1. ordered PdGe0.5Si0.5 in Pmn21, orthorhombic, under biaxial strain of -0.75% in the (001) plane: DFT-LDA V/N 14.8 Å³/atom